DFT results

Crystal	Space group	Functional	Remark	Formation energy from the elements [eV per atom]
AsGa4NP2	#121	MS-B86bl	-	-0.28
BCu2Pt4Sc2	#139	DFT-LDA	doubtful: it includes the strain energy of another functional's geometry	-0.72